According to r²SCAN+U, CsNpO2(CO3) [P63/mmc] has a number of electrons in occupied 2p states per C atom of 1.4, an occupied C 2p band center relative to the valence band maximum of -7.30 eV, a number of electrons in occupied 2p states per O atom of 4.6 and an occupied O 2p band center relative to the valence band maximum of -3.89 eV.

According to r²SCAN+U, AgBiCuF6 [C2/c] has a principal component of the electric field gradient at the copper site of -22.7 ×10²¹ V/m², an EFG asymmetry parameter η at the Cu site of 0.03, a size of the Cu NMR quadrupolar coupling CQ of 121 MHz and a highest ν_NQR(Cu) of 60.3 MHz.